Relaxed structures from a DFT study of CH3 adsorbed on Si-terminated MnP-type RhSi(011) (axes b < a < c) precovered with 20.2 Rh per nm²

They can include metastable forms and reference structures, such as a clean host or a free molecule. Learned potentials proposed many of the starting structures, and made any amorphous part.

A slab (Rh80Si48), relaxed in rev-vdW-DF2 with the first 48 atoms held:
128
Lattice="13.2151 0 0 -5.5688 11.9845 0 0 0 22.5" pbc="T T F"
Si 12.645 1.027 6
Si 5.431 1.414 6
Si 7.949 4.023 6
Si 0.735 4.41 6
Si 3.253 7.019 6
Si 9.255 7.406 6
Si -1.443 10.016 6
Si 4.559 10.403 6
Rh 10.353 0.718 6.726
Rh 1.421 2.201 6.726
Rh 5.657 3.714 6.726
Rh 9.94 5.197 6.726
Rh 0.961 6.71 6.726
Rh 5.244 8.194 6.726
Rh -3.735 9.707 6.726
Rh 0.548 11.19 6.726
Rh 3.475 0.243 6.992
Rh 7.711 1.756 6.992
Rh -1.221 3.239 6.992
Rh 3.015 4.752 6.992
Rh 7.298 6.235 6.992
Rh -1.681 7.748 6.992
Rh 2.602 9.231 6.992
Rh 6.838 10.744 6.992
Si 3.701 2.543 7.718
Si 9.702 2.93 7.718
Si -0.995 5.539 7.718
Si 5.006 5.926 7.718
Si 7.524 8.535 7.718
Si 0.31 8.922 7.718
Si 2.828 11.531 7.718
Si -4.386 11.918 7.718
Si 0.161 2.173 8.795
Si 6.162 2.559 8.795
Si 8.68 5.169 8.795
Si 1.466 5.556 8.795
Si 3.984 8.165 8.795
Si -3.23 8.552 8.795
Si -0.712 11.161 8.795
Si 5.289 11.548 8.795
Rh 6.848 0.35 9.521
Rh 11.084 1.863 9.521
Rh 2.152 3.346 9.521
Rh 6.388 4.859 9.521
Rh -2.544 6.343 9.521
Rh 1.692 7.856 9.521
Rh 5.975 9.339 9.521
Rh -3.004 10.852 9.521
Rh -0.488 4.373 9.714
Rh -0.93 8.933 9.722
Rh 4.239 1.418 9.798
Rh 8.459 2.934 9.788
Rh 3.746 5.934 9.78
Rh 8.06 7.406 9.783
Rh 3.342 10.39 9.776
Rh 7.584 11.912 9.781
Si 4.397 3.744 10.541
Si 10.482 4.081 10.524
Si -0.284 6.708 10.482
Si 5.775 7.069 10.537
Si 9.102 0.721 10.553
Si 1.981 1.06 10.564
Si 8.228 9.723 10.553
Si 1.073 10.059 10.586
Si 0.89 3.342 11.52
Si -2.415 9.812 11.533
Si 5.656 0.376 11.601
Si 11.596 0.682 11.577
Si 6.952 3.728 11.581
Si 9.484 6.362 11.627
Si 2.13 6.723 11.592
Si 4.699 9.337 11.571
Rh -1.721 7.637 12.12
Rh 11.816 2.987 12.202
Rh 3.367 0.133 12.347
Rh 7.685 1.58 12.319
Rh 2.897 4.547 12.293
Rh 7.118 6.048 12.26
Rh 2.431 9.022 12.313
Rh 6.748 10.498 12.313
Rh 0.124 5.441 12.409
Rh 0.636 1.013 12.474
Rh 4.958 2.568 12.489
Rh 9.218 4.159 12.495
Rh 4.395 7.023 12.458
Rh 8.767 8.472 12.47
Rh 4.062 11.483 12.502
Rh -0.168 10.104 12.582
Si 5.059 5.012 13.522
Si 6.673 7.996 13.589
Si 9.706 2.079 13.697
Si 2.023 11.013 13.748
Si 2.922 2.075 13.755
Si -4.561 10.988 13.773
Rh 0.949 3.259 13.895
Rh 1.72 6.816 13.939
Rh -2.573 9.837 13.885
Rh 5.765 0.438 14.013
Rh 11.538 0.722 14.005
Rh 6.95 3.713 14.007
Si -1.641 4.566 13.963
Rh 10.123 6.4 14.031
Si -0.363 7.934 14
Rh 4.771 9.253 13.965
Rh 7.733 6.022 14.929
Rh 3.087 4.687 14.993
Rh 7.9 1.629 15.133
Rh 3.414 0.271 15.196
Rh 4.746 2.592 15.228
Rh 9.47 3.899 15.241
Rh 3.925 7.054 15.188
Rh 8.606 8.396 15.156
Rh 2.277 9.125 15.178
Rh 6.871 10.457 15.216
Rh 0.61 0.802 15.304
Rh 3.925 11.279 15.267
Rh -0.383 9.954 15.353
Rh -1.052 3.01 15.613
Rh 5.531 5.138 15.816
Rh -2.155 8.163 15.816
Rh 0.722 4.868 15.864
Rh 6.197 7.871 15.879
Rh 2.235 2.59 16.115
Rh -1.679 5.594 16.095
Rh 0.317 7.431 16.144
Rh -3.8 10.556 16.137
Rh 1.489 11.433 16.142
Rh 10.253 1.518 16.185

A slab (Rh80Si48), relaxed in rev-vdW-DF2 with the first 48 atoms held:
128
Lattice="13.2151 0 0 -5.5688 11.9845 0 0 0 22.5" pbc="T T F"
Si 12.645 1.027 6
Si 5.431 1.414 6
Si 7.949 4.023 6
Si 0.735 4.41 6
Si 3.253 7.019 6
Si 9.255 7.406 6
Si -1.443 10.016 6
Si 4.559 10.403 6
Rh 10.353 0.718 6.726
Rh 1.421 2.201 6.726
Rh 5.657 3.714 6.726
Rh 9.94 5.197 6.726
Rh 0.961 6.71 6.726
Rh 5.244 8.194 6.726
Rh -3.735 9.707 6.726
Rh 0.548 11.19 6.726
Rh 3.475 0.243 6.992
Rh 7.711 1.756 6.992
Rh -1.221 3.239 6.992
Rh 3.015 4.752 6.992
Rh 7.298 6.235 6.992
Rh -1.681 7.748 6.992
Rh 2.602 9.231 6.992
Rh 6.838 10.744 6.992
Si 3.701 2.543 7.718
Si 9.702 2.93 7.718
Si -0.995 5.539 7.718
Si 5.006 5.926 7.718
Si 7.524 8.535 7.718
Si 0.31 8.922 7.718
Si 2.828 11.531 7.718
Si -4.386 11.918 7.718
Si 0.161 2.173 8.795
Si 6.162 2.559 8.795
Si 8.68 5.169 8.795
Si 1.466 5.556 8.795
Si 3.984 8.165 8.795
Si -3.23 8.552 8.795
Si -0.712 11.161 8.795
Si 5.289 11.548 8.795
Rh 6.848 0.35 9.521
Rh 11.084 1.863 9.521
Rh 2.152 3.346 9.521
Rh 6.388 4.859 9.521
Rh -2.544 6.343 9.521
Rh 1.692 7.856 9.521
Rh 5.975 9.339 9.521
Rh -3.004 10.852 9.521
Rh 4.229 1.409 9.772
Rh 8.451 2.931 9.772
Rh -0.466 4.405 9.772
Rh 3.755 5.927 9.772
Rh 8.053 7.401 9.772
Rh -0.941 8.924 9.772
Rh 3.357 10.397 9.772
Rh 7.578 11.92 9.772
Si 9.093 0.739 10.549
Si 1.971 1.067 10.549
Si 4.397 3.735 10.549
Si 10.49 4.063 10.549
Si -0.299 6.731 10.549
Si 5.794 7.059 10.548
Si 8.22 9.727 10.549
Si 1.098 10.056 10.548
Si 5.608 0.34 11.565
Si 11.597 0.734 11.565
Si 0.911 3.336 11.565
Si 6.9 3.73 11.565
Si 9.431 6.332 11.565
Si 2.204 6.726 11.565
Si 4.735 9.328 11.565
Si -2.492 9.723 11.565
Rh 3.318 0.068 12.29
Rh 7.619 1.54 12.291
Rh -1.378 3.064 12.291
Rh 2.923 4.536 12.29
Rh 7.141 6.06 12.29
Rh -1.773 7.532 12.291
Rh 2.445 9.056 12.291
Rh 6.746 10.528 12.291
Rh 0.621 1.035 12.457
Rh 4.936 2.498 12.458
Rh 9.14 4.031 12.457
Rh 0.24 5.494 12.458
Rh 4.444 7.027 12.457
Rh 8.759 8.49 12.458
Rh -0.252 10.023 12.457
Rh 4.064 11.486 12.457
Si 2.944 2.019 13.753
Si 9.549 2.023 13.752
Si -1.752 5.016 13.753
Si 4.852 5.018 13.75
Si 0.158 8.015 13.75
Si 6.767 8.011 13.753
Si -4.539 11.01 13.751
Si 2.071 11.009 13.753
Rh 5.709 0.26 13.947
Rh 11.483 0.791 13.948
Rh 1.013 3.256 13.947
Rh 6.786 3.787 13.948
Rh 9.532 6.253 13.947
Rh 2.091 6.783 13.948
Rh 4.836 9.248 13.948
Rh -2.605 9.779 13.948
Rh 3.388 0.152 15.162
Rh 0.525 0.857 15.241
Rh 7.669 1.636 15.161
Rh 4.817 2.335 15.242
Rh -1.308 3.148 15.162
Rh 9.044 3.854 15.242
Rh 2.974 4.631 15.161
Rh 0.122 5.331 15.242
Rh 7.212 6.144 15.163
Rh 4.35 6.849 15.241
Rh -1.722 7.628 15.16
Rh 8.64 8.328 15.242
Rh 2.515 9.141 15.162
Rh -0.347 9.845 15.241
Rh 6.796 10.625 15.161
Rh 3.945 11.323 15.242
Rh 10.122 1.625 16.132
Rh 2.342 2.371 16.133
Rh 5.426 4.621 16.133
Rh -2.353 5.368 16.133
Rh 0.73 7.617 16.132
Rh 6.166 8.364 16.133
Rh -3.967 10.614 16.133
Rh 1.47 11.36 16.133

A slab (Rh80Si48), relaxed in rev-vdW-DF2 with the first 48 atoms held:
128
Lattice="13.2151 0 0 -5.5688 11.9845 0 0 0 22.5" pbc="T T F"
Si 12.645 1.027 6
Si 5.431 1.414 6
Si 7.949 4.023 6
Si 0.735 4.41 6
Si 3.253 7.019 6
Si 9.255 7.406 6
Si -1.443 10.016 6
Si 4.559 10.403 6
Rh 10.353 0.718 6.726
Rh 1.421 2.201 6.726
Rh 5.657 3.714 6.726
Rh 9.94 5.197 6.726
Rh 0.961 6.71 6.726
Rh 5.244 8.194 6.726
Rh -3.735 9.707 6.726
Rh 0.548 11.19 6.726
Rh 3.475 0.243 6.992
Rh 7.711 1.756 6.992
Rh -1.221 3.239 6.992
Rh 3.015 4.752 6.992
Rh 7.298 6.235 6.992
Rh -1.681 7.748 6.992
Rh 2.602 9.231 6.992
Rh 6.838 10.744 6.992
Si 3.701 2.543 7.718
Si 9.702 2.93 7.718
Si -0.995 5.539 7.718
Si 5.006 5.926 7.718
Si 7.524 8.535 7.718
Si 0.31 8.922 7.718
Si 2.828 11.531 7.718
Si -4.386 11.918 7.718
Si 0.161 2.173 8.795
Si 6.162 2.559 8.795
Si 8.68 5.169 8.795
Si 1.466 5.556 8.795
Si 3.984 8.165 8.795
Si -3.23 8.552 8.795
Si -0.712 11.161 8.795
Si 5.289 11.548 8.795
Rh 6.848 0.35 9.521
Rh 11.084 1.863 9.521
Rh 2.152 3.346 9.521
Rh 6.388 4.859 9.521
Rh -2.544 6.343 9.521
Rh 1.692 7.856 9.521
Rh 5.975 9.339 9.521
Rh -3.004 10.852 9.521
Rh -0.483 4.381 9.75
Rh -0.929 8.935 9.728
Rh 4.235 1.413 9.793
Rh 8.452 2.929 9.775
Rh 3.745 5.929 9.79
Rh 8.065 7.401 9.778
Rh 3.351 10.389 9.758
Rh 7.587 11.909 9.774
Si 9.103 0.725 10.522
Si 10.484 4.071 10.537
Si -0.281 6.713 10.472
Si 8.242 9.714 10.523
Si 1.975 1.069 10.554
Si 4.375 3.749 10.552
Si 5.778 7.056 10.558
Si 1.086 10.059 10.56
Si 11.63 0.696 11.537
Si -2.427 9.797 11.54
Si 5.623 0.337 11.59
Si 0.863 3.356 11.554
Si 6.914 3.712 11.557
Si 2.135 6.722 11.574
Si 4.729 9.324 11.566
Si 9.498 6.287 11.705
Rh -1.752 7.61 12.101
Rh 3.347 0.092 12.339
Rh 7.633 1.544 12.28
Rh 11.786 2.975 12.281
Rh 2.858 4.55 12.324
Rh 7.151 6.03 12.263
Rh 2.466 9.069 12.279
Rh 6.785 10.483 12.293
Rh 0.108 5.497 12.435
Rh 8.812 8.462 12.418
Rh 0.674 1.026 12.488
Rh 4.909 2.528 12.462
Rh 9.18 4.048 12.469
Rh 4.421 7.017 12.507
Rh -0.173 10.067 12.536
Rh 4.063 11.489 12.456
Si 6.72 8.038 13.524
Si 9.655 1.904 13.627
Si 2.87 2.084 13.721
Si 4.854 4.972 13.689
Si -4.417 11.003 13.725
Si 2.027 11.048 13.706
Rh 11.592 0.61 13.912
Rh 6.849 3.719 13.938
Rh 1.848 6.919 13.889
Rh -2.5 9.729 13.923
Rh 5.726 0.394 14.006
Rh 0.883 3.276 13.957
Rh -2.72 6.01 13.986
Si -0.307 7.825 13.959
Rh 4.813 9.297 13.958
Si -1.751 3.86 14.466
Rh 7.903 5.975 14.829
Rh 7.864 1.613 15.113
Rh 2.901 4.76 15.123
Rh 8.858 8.228 15.089
Rh 6.986 10.333 15.08
Rh 3.37 0.268 15.171
Rh 4.719 2.609 15.179
Rh 9.176 3.833 15.235
Rh 0.051 5.455 15.226
Rh 2.482 9.241 15.167
Rh 3.956 11.445 15.207
Rh 3.966 7.065 15.287
Rh -0.297 9.902 15.284
Rh 0.543 0.743 15.351
Rh -1.831 7.795 15.738
Rh 6.346 7.785 15.772
Rh 10.649 1.833 15.919
Rh 5.604 5.161 15.854
Rh 2.241 2.501 16.073
Rh -3.783 10.482 16.092
Rh 1.514 11.448 16.144
Rh 0.776 7.685 16.2
Rh -0.405 3.164 16.259
Rh -2.224 5.225 16.482

A slab (CH3Rh80Si48), relaxed in rev-vdW-DF2 with the first 48 atoms held:
132
Lattice="13.2151 0 0 -5.5688 11.9845 0 0 0 25" pbc="T T F"
Si 12.645 1.027 6
Si 5.431 1.414 6
Si 7.949 4.023 6
Si 0.735 4.41 6
Si 3.253 7.019 6
Si 9.255 7.406 6
Si -1.443 10.016 6
Si 4.559 10.403 6
Rh 10.353 0.718 6.726
Rh 1.421 2.201 6.726
Rh 5.657 3.714 6.726
Rh 9.94 5.197 6.726
Rh 0.961 6.71 6.726
Rh 5.244 8.194 6.726
Rh -3.735 9.707 6.726
Rh 0.548 11.19 6.726
Rh 3.475 0.243 6.992
Rh 7.711 1.756 6.992
Rh -1.221 3.239 6.992
Rh 3.015 4.752 6.992
Rh 7.298 6.235 6.992
Rh -1.681 7.748 6.992
Rh 2.602 9.231 6.992
Rh 6.838 10.744 6.992
Si 3.701 2.543 7.718
Si 9.702 2.93 7.718
Si -0.995 5.539 7.718
Si 5.006 5.926 7.718
Si 7.524 8.535 7.718
Si 0.31 8.922 7.718
Si 2.828 11.531 7.718
Si -4.386 11.918 7.718
Si 0.161 2.173 8.795
Si 6.162 2.559 8.795
Si 8.68 5.169 8.795
Si 1.466 5.556 8.795
Si 3.984 8.165 8.795
Si -3.23 8.552 8.795
Si -0.712 11.161 8.795
Si 5.289 11.548 8.795
Rh 6.848 0.35 9.521
Rh 11.084 1.863 9.521
Rh 2.152 3.346 9.521
Rh 6.388 4.859 9.521
Rh -2.544 6.343 9.521
Rh 1.692 7.856 9.521
Rh 5.975 9.339 9.521
Rh -3.004 10.852 9.521
Rh 4.229 1.408 9.77
Rh 8.451 2.929 9.767
Rh -0.466 4.406 9.77
Rh 3.755 5.927 9.772
Rh 8.052 7.401 9.771
Rh -0.942 8.921 9.77
Rh 3.355 10.396 9.766
Rh 7.578 11.919 9.772
Si 9.092 0.736 10.547
Si 4.398 3.733 10.547
Si 10.488 4.063 10.544
Si -0.296 6.73 10.549
Si 5.793 7.06 10.548
Si 8.217 9.727 10.547
Si 1.098 10.055 10.545
Si 1.971 1.067 10.551
Si 5.608 0.336 11.568
Si 11.596 0.732 11.562
Si 0.911 3.333 11.565
Si 6.904 3.729 11.56
Si 9.429 6.33 11.559
Si 2.206 6.726 11.572
Si 4.726 9.323 11.565
Si -2.491 9.724 11.558
Rh 3.323 0.073 12.293
Rh 7.609 1.536 12.284
Rh -1.372 3.071 12.284
Rh 2.92 4.53 12.288
Rh 7.145 6.061 12.293
Rh -1.777 7.531 12.288
Rh 2.44 9.053 12.299
Rh 6.734 10.519 12.29
Rh 0.623 1.025 12.462
Rh 4.941 2.498 12.456
Rh 9.141 4.021 12.455
Rh 0.25 5.498 12.461
Rh 4.445 7.02 12.459
Rh 8.757 8.494 12.457
Rh -0.252 10.021 12.458
Rh 4.057 11.484 12.459
Si 2.952 2.048 13.744
Si -1.76 5.024 13.735
Si 4.839 4.988 13.744
Si 6.758 8.038 13.739
Si 9.519 2 13.753
Si 0.166 8.026 13.756
Si -4.578 10.982 13.76
Si 2.07 10.956 13.777
Rh 11.485 0.823 13.934
Rh 1.002 3.253 13.949
Rh 6.792 3.791 13.943
Rh 9.515 6.241 13.942
Rh -2.606 9.793 13.934
Rh 5.715 0.233 13.963
Rh 2.099 6.806 13.959
Rh 4.801 9.241 13.957
Rh 3.353 0.163 15.138
Rh 7.174 6.154 15.136
Rh -1.751 7.637 15.126
Rh 0.535 0.869 15.229
Rh 7.649 1.65 15.181
Rh -1.332 3.17 15.157
Rh 9.057 3.855 15.227
Rh 2.961 4.66 15.172
Rh 0.11 5.337 15.23
Rh 4.399 6.838 15.226
Rh 8.648 8.31 15.237
Rh -0.366 9.845 15.237
Rh 6.743 10.678 15.191
Rh 3.963 11.358 15.214
Rh 4.834 2.302 15.257
Rh 2.52 9.116 15.263
Rh 10.108 1.639 16.139
Rh 2.355 2.393 16.123
Rh 5.419 4.59 16.129
Rh -2.359 5.395 16.132
Rh 6.19 8.399 16.122
Rh -4 10.607 16.116
Rh 0.648 7.577 16.193
Rh 1.456 11.367 16.151
C 2.229 9.215 17.318
H 1.497 8.492 17.795
H 3.215 9.002 17.76
H 1.881 10.203 17.762

A slab (CH3Rh80Si48), relaxed in rev-vdW-DF2 with the first 48 atoms held:
132
Lattice="13.2151 0 0 -5.5688 11.9845 0 0 0 25" pbc="T T F"
Si 12.645 1.027 6
Si 5.431 1.414 6
Si 7.949 4.023 6
Si 0.735 4.41 6
Si 3.253 7.019 6
Si 9.255 7.406 6
Si -1.443 10.016 6
Si 4.559 10.403 6
Rh 10.353 0.718 6.726
Rh 1.421 2.201 6.726
Rh 5.657 3.714 6.726
Rh 9.94 5.197 6.726
Rh 0.961 6.71 6.726
Rh 5.244 8.194 6.726
Rh -3.735 9.707 6.726
Rh 0.548 11.19 6.726
Rh 3.475 0.243 6.992
Rh 7.711 1.756 6.992
Rh -1.221 3.239 6.992
Rh 3.015 4.752 6.992
Rh 7.298 6.235 6.992
Rh -1.681 7.748 6.992
Rh 2.602 9.231 6.992
Rh 6.838 10.744 6.992
Si 3.701 2.543 7.718
Si 9.702 2.93 7.718
Si -0.995 5.539 7.718
Si 5.006 5.926 7.718
Si 7.524 8.535 7.718
Si 0.31 8.922 7.718
Si 2.828 11.531 7.718
Si -4.386 11.918 7.718
Si 0.161 2.173 8.795
Si 6.162 2.559 8.795
Si 8.68 5.169 8.795
Si 1.466 5.556 8.795
Si 3.984 8.165 8.795
Si -3.23 8.552 8.795
Si -0.712 11.161 8.795
Si 5.289 11.548 8.795
Rh 6.848 0.35 9.521
Rh 11.084 1.863 9.521
Rh 2.152 3.346 9.521
Rh 6.388 4.859 9.521
Rh -2.544 6.343 9.521
Rh 1.692 7.856 9.521
Rh 5.975 9.339 9.521
Rh -3.004 10.852 9.521
Rh 4.229 1.408 9.77
Rh 8.451 2.929 9.767
Rh -0.466 4.406 9.77
Rh 3.755 5.927 9.772
Rh 8.052 7.401 9.77
Rh -0.942 8.921 9.77
Rh 3.355 10.396 9.766
Rh 7.578 11.919 9.773
Si 9.092 0.735 10.548
Si 4.398 3.733 10.547
Si 10.489 4.063 10.544
Si -0.296 6.73 10.549
Si 5.793 7.06 10.547
Si 8.217 9.728 10.547
Si 1.098 10.055 10.546
Si 1.971 1.067 10.551
Si 5.609 0.337 11.568
Si 11.595 0.732 11.562
Si 0.911 3.334 11.565
Si 6.903 3.728 11.56
Si 9.429 6.331 11.559
Si 2.205 6.725 11.573
Si 4.726 9.325 11.565
Si -2.491 9.723 11.559
Rh 3.323 0.072 12.292
Rh 7.61 1.538 12.285
Rh -1.372 3.07 12.284
Rh 2.921 4.531 12.288
Rh 7.145 6.06 12.291
Rh -1.776 7.532 12.29
Rh 2.44 9.052 12.3
Rh 6.735 10.521 12.291
Rh 0.623 1.027 12.462
Rh 4.939 2.497 12.456
Rh 9.142 4.023 12.455
Rh 0.248 5.497 12.461
Rh 4.445 7.021 12.457
Rh 8.756 8.493 12.457
Rh -0.251 10.022 12.457
Rh 4.055 11.483 12.46
Si 2.948 2.042 13.743
Si -1.763 5.019 13.735
Si 4.844 4.992 13.741
Si 6.755 8.032 13.738
Si 9.521 2.003 13.753
Si 0.172 8.03 13.757
Si -4.573 10.985 13.76
Si 2.069 10.951 13.781
Rh 11.484 0.82 13.934
Rh 1.004 3.257 13.95
Rh 6.792 3.789 13.943
Rh 9.517 6.244 13.941
Rh -2.607 9.789 13.936
Rh 5.718 0.236 13.962
Rh 2.098 6.8 13.96
Rh 4.803 9.242 13.957
Rh 3.36 0.161 15.14
Rh 7.179 6.153 15.139
Rh -1.743 7.63 15.12
Rh 0.53 0.869 15.231
Rh 7.652 1.648 15.178
Rh -1.327 3.168 15.158
Rh 9.053 3.856 15.229
Rh 2.969 4.652 15.168
Rh 0.106 5.344 15.228
Rh 4.398 6.836 15.227
Rh 8.643 8.317 15.234
Rh -0.368 9.846 15.24
Rh 6.749 10.671 15.187
Rh 3.964 11.357 15.215
Rh 4.831 2.307 15.252
Rh 2.526 9.112 15.267
Rh 10.11 1.64 16.138
Rh 2.353 2.388 16.123
Rh 5.425 4.591 16.131
Rh -2.362 5.39 16.133
Rh 6.187 8.395 16.123
Rh -3.994 10.612 16.117
Rh 1.457 11.366 16.149
Rh 0.649 7.582 16.199
C 2.233 9.204 17.32
H 1.493 8.486 17.794
H 3.217 8.977 17.76
H 1.898 10.194 17.762

A slab (CH3Rh80Si48), relaxed in rev-vdW-DF2 with the first 48 atoms held:
132
Lattice="13.2151 0 0 -5.5688 11.9845 0 0 0 25" pbc="T T F"
Si 12.645 1.027 6
Si 5.431 1.414 6
Si 7.949 4.023 6
Si 0.735 4.41 6
Si 3.253 7.019 6
Si 9.255 7.406 6
Si -1.443 10.016 6
Si 4.559 10.403 6
Rh 10.353 0.718 6.726
Rh 1.421 2.201 6.726
Rh 5.657 3.714 6.726
Rh 9.94 5.197 6.726
Rh 0.961 6.71 6.726
Rh 5.244 8.194 6.726
Rh -3.735 9.707 6.726
Rh 0.548 11.19 6.726
Rh 3.475 0.243 6.992
Rh 7.711 1.756 6.992
Rh -1.221 3.239 6.992
Rh 3.015 4.752 6.992
Rh 7.298 6.235 6.992
Rh -1.681 7.748 6.992
Rh 2.602 9.231 6.992
Rh 6.838 10.744 6.992
Si 3.701 2.543 7.718
Si 9.702 2.93 7.718
Si -0.995 5.539 7.718
Si 5.006 5.926 7.718
Si 7.524 8.535 7.718
Si 0.31 8.922 7.718
Si 2.828 11.531 7.718
Si -4.386 11.918 7.718
Si 0.161 2.173 8.795
Si 6.162 2.559 8.795
Si 8.68 5.169 8.795
Si 1.466 5.556 8.795
Si 3.984 8.165 8.795
Si -3.23 8.552 8.795
Si -0.712 11.161 8.795
Si 5.289 11.548 8.795
Rh 6.848 0.35 9.521
Rh 11.084 1.863 9.521
Rh 2.152 3.346 9.521
Rh 6.388 4.859 9.521
Rh -2.544 6.343 9.521
Rh 1.692 7.856 9.521
Rh 5.975 9.339 9.521
Rh -3.004 10.852 9.521
Rh 4.232 1.407 9.76
Rh 8.452 2.93 9.774
Rh -0.468 4.404 9.77
Rh 3.755 5.929 9.766
Rh 8.051 7.402 9.77
Rh -0.939 8.922 9.774
Rh 3.358 10.397 9.777
Rh 7.575 11.915 9.77
Si 1.962 1.072 10.53
Si 4.397 3.741 10.523
Si -0.296 6.729 10.546
Si 9.093 0.737 10.552
Si 10.487 4.064 10.551
Si 5.788 7.06 10.554
Si 8.217 9.727 10.551
Si 1.101 10.05 10.554
Si 5.615 0.322 11.568
Si 11.597 0.731 11.564
Si 0.899 3.343 11.578
Si 6.91 3.736 11.563
Si 9.428 6.333 11.56
Si 2.216 6.735 11.567
Si 4.739 9.322 11.57
Si -2.492 9.706 11.562
Rh 3.324 0.048 12.247
Rh 7.614 1.53 12.296
Rh -1.382 3.06 12.287
Rh 2.924 4.525 12.273
Rh 7.15 6.06 12.283
Rh -1.77 7.524 12.295
Rh 2.451 9.061 12.308
Rh 6.753 10.533 12.304
Rh 4.956 2.488 12.408
Rh 0.629 1.038 12.46
Rh 9.142 4.029 12.467
Rh 0.249 5.506 12.457
Rh 4.453 7.012 12.48
Rh 8.767 8.492 12.457
Rh -0.248 10.023 12.468
Rh 4.062 11.484 12.464
Si 2.909 2.058 13.56
Si -1.757 5.03 13.734
Si 6.761 8.01 13.735
Si 2.038 11.055 13.741
Si 9.528 2.013 13.764
Si 4.766 4.971 13.812
Si 0.165 8.008 13.756
Si -4.543 11.038 13.788
Rh 11.485 0.808 13.943
Rh 6.754 3.807 13.944
Rh 9.522 6.261 13.944
Rh 5.638 0.284 13.975
Rh 1.009 3.262 13.96
Rh 2.098 6.773 13.952
Rh 4.837 9.248 13.952
Rh -2.604 9.806 13.951
Rh 3.229 0.258 15.078
Rh 2.498 9.155 15.135
Rh 7.626 1.667 15.159
Rh 4.673 2.438 15.157
Rh -1.328 3.16 15.151
Rh 9.012 3.869 15.239
Rh 0.11 5.332 15.249
Rh 7.196 6.159 15.155
Rh -1.728 7.645 15.155
Rh 8.63 8.343 15.226
Rh -0.34 9.848 15.236
Rh 6.779 10.657 15.172
Rh 3.942 11.324 15.232
Rh 0.524 0.91 15.28
Rh 2.904 4.626 15.267
Rh 4.342 6.846 15.256
Rh 10.088 1.637 16.121
Rh -2.374 5.381 16.116
Rh 0.731 7.622 16.13
Rh 6.162 8.384 16.126
Rh -3.995 10.619 16.15
Rh 1.472 11.378 16.112
Rh 5.424 4.644 16.163
Rh 2.345 2.363 16.345
C 2.413 2.345 18.354
H 2.368 1.301 18.695
H 3.34 2.832 18.688
H 1.522 2.912 18.673

A slab (CH3Rh80Si48), relaxed in rev-vdW-DF2 with the first 48 atoms held:
132
Lattice="13.2151 0 0 -5.5688 11.9845 0 0 0 25" pbc="T T F"
Si 12.645 1.027 6
Si 5.431 1.414 6
Si 7.949 4.023 6
Si 0.735 4.41 6
Si 3.253 7.019 6
Si 9.255 7.406 6
Si -1.443 10.016 6
Si 4.559 10.403 6
Rh 10.353 0.718 6.726
Rh 1.421 2.201 6.726
Rh 5.657 3.714 6.726
Rh 9.94 5.197 6.726
Rh 0.961 6.71 6.726
Rh 5.244 8.194 6.726
Rh -3.735 9.707 6.726
Rh 0.548 11.19 6.726
Rh 3.475 0.243 6.992
Rh 7.711 1.756 6.992
Rh -1.221 3.239 6.992
Rh 3.015 4.752 6.992
Rh 7.298 6.235 6.992
Rh -1.681 7.748 6.992
Rh 2.602 9.231 6.992
Rh 6.838 10.744 6.992
Si 3.701 2.543 7.718
Si 9.702 2.93 7.718
Si -0.995 5.539 7.718
Si 5.006 5.926 7.718
Si 7.524 8.535 7.718
Si 0.31 8.922 7.718
Si 2.828 11.531 7.718
Si -4.386 11.918 7.718
Si 0.161 2.173 8.795
Si 6.162 2.559 8.795
Si 8.68 5.169 8.795
Si 1.466 5.556 8.795
Si 3.984 8.165 8.795
Si -3.23 8.552 8.795
Si -0.712 11.161 8.795
Si 5.289 11.548 8.795
Rh 6.848 0.35 9.521
Rh 11.084 1.863 9.521
Rh 2.152 3.346 9.521
Rh 6.388 4.859 9.521
Rh -2.544 6.343 9.521
Rh 1.692 7.856 9.521
Rh 5.975 9.339 9.521
Rh -3.004 10.852 9.521
Rh 4.232 1.407 9.76
Rh 8.452 2.93 9.774
Rh -0.468 4.404 9.77
Rh 3.755 5.929 9.766
Rh 8.051 7.402 9.769
Rh -0.939 8.922 9.775
Rh 3.358 10.397 9.777
Rh 7.575 11.915 9.77
Si 1.962 1.072 10.529
Si 4.397 3.741 10.523
Si -0.296 6.729 10.546
Si 9.092 0.737 10.552
Si 10.487 4.064 10.551
Si 5.788 7.06 10.554
Si 8.217 9.727 10.551
Si 1.101 10.05 10.554
Si 5.615 0.322 11.568
Si 11.597 0.731 11.564
Si 0.899 3.343 11.578
Si 6.909 3.736 11.564
Si 9.428 6.333 11.56
Si 2.216 6.736 11.567
Si 4.739 9.323 11.57
Si -2.492 9.705 11.562
Rh 3.323 0.047 12.246
Rh 7.614 1.53 12.296
Rh -1.382 3.061 12.287
Rh 2.924 4.525 12.273
Rh 7.149 6.059 12.283
Rh -1.77 7.524 12.295
Rh 2.451 9.062 12.309
Rh 6.753 10.533 12.304
Rh 4.955 2.488 12.408
Rh 0.629 1.038 12.46
Rh 9.141 4.029 12.467
Rh 0.249 5.506 12.457
Rh 4.453 7.012 12.48
Rh 8.767 8.491 12.457
Rh -0.249 10.024 12.468
Rh 4.061 11.484 12.464
Si 2.908 2.056 13.559
Si -1.757 5.031 13.734
Si 6.761 8.01 13.735
Si 2.037 11.056 13.74
Si 9.529 2.014 13.763
Si 4.764 4.971 13.813
Si 0.165 8.009 13.756
Si -4.543 11.038 13.787
Rh 11.485 0.808 13.943
Rh 6.753 3.807 13.944
Rh 9.521 6.261 13.944
Rh 5.638 0.285 13.976
Rh 1.01 3.262 13.96
Rh 2.098 6.774 13.951
Rh 4.838 9.249 13.952
Rh -2.604 9.805 13.95
Rh 3.229 0.256 15.078
Rh 2.498 9.156 15.135
Rh 7.627 1.666 15.158
Rh 4.669 2.439 15.157
Rh -1.327 3.16 15.151
Rh 9.011 3.869 15.239
Rh 7.196 6.159 15.155
Rh -1.728 7.644 15.155
Rh 8.63 8.343 15.226
Rh -0.341 9.848 15.236
Rh 6.78 10.658 15.172
Rh 3.941 11.325 15.232
Rh 0.526 0.91 15.279
Rh 2.902 4.629 15.268
Rh 0.11 5.333 15.25
Rh 4.341 6.848 15.257
Rh 10.089 1.638 16.121
Rh -2.374 5.38 16.116
Rh 0.731 7.622 16.13
Rh 6.162 8.385 16.126
Rh 1.471 11.378 16.112
Rh 5.423 4.644 16.163
Rh -3.995 10.619 16.15
Rh 2.344 2.365 16.345
C 2.386 2.349 18.355
H 2.432 1.305 18.699
H 1.444 2.834 18.662
H 3.261 2.919 18.696
